First-principles data

stannite-type CuZn<sub>2</sub>InS<sub>4</sub> was studied in an optimally tuned hybrid (PBE-based, with a spin-orbit correction), where its calculated smallest vertical gap minus fundamental gap at the optimally tuned hybrid level equals 0.00 eV.
ZnInAsTe in R3m was studied in an optimally tuned hybrid (PBE-based, with a spin-orbit correction), where its calculated smallest vertical gap minus fundamental gap at the optimally tuned hybrid level equals 0.00 eV.
Within an optimally tuned hybrid (PBE-based, with a spin-orbit correction), α-dipotassium tetrabromozincate is found to have a calculated smallest vertical gap minus fundamental gap at the optimally tuned hybrid level of 0.00 eV.
Within an optimally tuned hybrid (PBE-based, with a spin-orbit correction), Ta9VO25 in I-4 is found to have a calculated smallest vertical gap minus fundamental gap at the optimally tuned hybrid level of 0.10 eV.
forsterite (dimagnesium silicate) was studied in an optimally tuned hybrid (PBE-based), where its calculated smallest vertical gap minus fundamental gap at the optimally tuned hybrid level equals 0.00 eV, its tuned short-range Fock exchange fraction α equals 36.8 % and its spread of the WF selected for tuning equals 0.83 Å².
Within an optimally tuned hybrid (PBE-based, with a spin-orbit correction), Ag3BiSe3 in R3c is found to have a calculated smallest vertical gap minus fundamental gap at the optimally tuned hybrid level of 0.46 eV.
silver sesquioxide in Fdd2 was studied in an optimally tuned hybrid (PBE-based, with a spin-orbit correction), where its calculated smallest vertical gap minus fundamental gap at the optimally tuned hybrid level equals 0.16 eV.
CuCd<sub>2</sub>InS<sub>4</sub> in I-42m was studied in an optimally tuned hybrid (PBE-based, with a spin-orbit correction), where its calculated smallest vertical gap minus fundamental gap at the optimally tuned hybrid level equals 0.00 eV.
Within an optimally tuned hybrid (PBE-based, with a spin-orbit correction), BaAg<sub>2</sub>O<sub>2</sub> in I4<sub>1</sub>/amd is found to have a calculated smallest vertical gap minus fundamental gap at the optimally tuned hybrid level of 0.00 eV.
Within an optimally tuned hybrid (PBE-based, with a spin-orbit correction), Cs<sub>2</sub>ZnSnTe<sub>4</sub> in I-42m is found to have a calculated smallest vertical gap minus fundamental gap at the optimally tuned hybrid level of 0.75 eV.
Ca<sub>2</sub>PN<sub>3</sub> in Cmce was studied in an optimally tuned hybrid (PBE-based), where its calculated smallest vertical gap minus fundamental gap at the optimally tuned hybrid level equals 0.04 eV, its tuned short-range Fock exchange fraction α equals 23.6 % and its spread of the WF selected for tuning equals 1.95 Å².
Within an optimally tuned hybrid (PBE-based, with a spin-orbit correction), rock-salt lithium bromide in Fm-3m is found to have a calculated smallest vertical gap minus fundamental gap at the optimally tuned hybrid level of 0.00 eV.
MgBe<sub>2</sub>Te<sub>3</sub> in Cc was studied in an optimally tuned hybrid (PBE-based, with a spin-orbit correction), where its calculated smallest vertical gap minus fundamental gap at the optimally tuned hybrid level equals 0.61 eV.
Within an optimally tuned hybrid (PBE-based, with a spin-orbit correction), KSbSe<sub>2</sub> in P-1 is found to have a calculated smallest vertical gap minus fundamental gap at the optimally tuned hybrid level of 0.02 eV.
ordered Ge<sub>0.5</sub>Si<sub>0.5</sub>S<sub>2</sub> in I-4 was studied in an optimally tuned hybrid (PBE-based, with a spin-orbit correction), where its calculated smallest vertical gap minus fundamental gap at the optimally tuned hybrid level equals 0.33 eV.
Within an optimally tuned hybrid (PBE-based, with a spin-orbit correction), chalcopyrite MgSnP<sub>2</sub> is found to have a calculated smallest vertical gap minus fundamental gap at the optimally tuned hybrid level of 0.00 eV.
GeSiTe3 in P21/c was studied in an optimally tuned hybrid (PBE-based, with a spin-orbit correction), where its calculated smallest vertical gap minus fundamental gap at the optimally tuned hybrid level equals 0.03 eV.
Within an optimally tuned hybrid (PBE-based, with a spin-orbit correction), Ga<sub>2</sub>SiS in I-42d is found to have a calculated smallest vertical gap minus fundamental gap at the optimally tuned hybrid level of 0.17 eV.
Within an optimally tuned hybrid (PBE-based, with a spin-orbit correction), Y<sub>3</sub>ScO<sub>6</sub> in R-3 is found to have a calculated smallest vertical gap minus fundamental gap at the optimally tuned hybrid level of 0.00 eV.
Cu<sub>2</sub>ZnSiSe<sub>3</sub>S in Cm was studied in an optimally tuned hybrid (PBE-based, with a spin-orbit correction), where its calculated smallest vertical gap minus fundamental gap at the optimally tuned hybrid level equals 0.00 eV.
Within an optimally tuned hybrid (PBE-based, with a spin-orbit correction), SrCu2GeS4 in I-42m is found to have a calculated smallest vertical gap minus fundamental gap at the optimally tuned hybrid level of 0.00 eV.
Within an optimally tuned hybrid (PBE-based, with a spin-orbit correction), Ag<sub>2</sub>Ga<sub>2</sub>SeS<sub>3</sub> in C2 is found to have a calculated smallest vertical gap minus fundamental gap at the optimally tuned hybrid level of 0.00 eV.
CsLaCdS<sub>3</sub> in Cmcm was studied in an optimally tuned hybrid (PBE-based, with a spin-orbit correction), where its calculated smallest vertical gap minus fundamental gap at the optimally tuned hybrid level equals 0.00 eV.
Zn2NCl in Pna21 was studied in an optimally tuned hybrid (PBE-based, with a spin-orbit correction), where its calculated smallest vertical gap minus fundamental gap at the optimally tuned hybrid level equals 0.01 eV.
Mg<sub>3</sub>Te<sub>2</sub>Se in Cc was studied in an optimally tuned hybrid (PBE-based, with a spin-orbit correction), where its calculated smallest vertical gap minus fundamental gap at the optimally tuned hybrid level equals 0.00 eV.
Within an optimally tuned hybrid (PBE-based, with a spin-orbit correction), YInSe<sub>2</sub> in R-3m is found to have a calculated smallest vertical gap minus fundamental gap at the optimally tuned hybrid level of 0.87 eV.
CuAu-ordered GaAlAs2 in P-4m2 was studied in an optimally tuned hybrid (PBE-based, with a spin-orbit correction), where its calculated smallest vertical gap minus fundamental gap at the optimally tuned hybrid level equals 0.10 eV.
Y<sub>2</sub>ZrO<sub>5</sub> in Cmc2<sub>1</sub> was studied in an optimally tuned hybrid (PBE-based, with a spin-orbit correction), where its calculated smallest vertical gap minus fundamental gap at the optimally tuned hybrid level equals 0.00 eV.
S<sub>2</sub>O<sub>5</sub>F<sub>2</sub> in P-42<sub>1</sub>c was studied in an optimally tuned hybrid (PBE-based), where its calculated smallest vertical gap minus fundamental gap at the optimally tuned hybrid level equals 0.00 eV, its tuned short-range Fock exchange fraction α equals 45.4 % and its spread of the WF selected for tuning equals 2.54 Å².
Within an optimally tuned hybrid (PBE-based, with a spin-orbit correction), ZrCuSiAs-type LaZnAsO is found to have a calculated smallest vertical gap minus fundamental gap at the optimally tuned hybrid level of 0.00 eV.
bismuth copper oxysulfide in P4/nmm was studied in an optimally tuned hybrid (PBE-based, with a spin-orbit correction), where its calculated smallest vertical gap minus fundamental gap at the optimally tuned hybrid level equals 0.13 eV.
ordered ZnSe<sub>0.8</sub>S<sub>0.2</sub> in I-4 was studied in an optimally tuned hybrid (PBE-based, with a spin-orbit correction), where its calculated smallest vertical gap minus fundamental gap at the optimally tuned hybrid level equals 0.00 eV.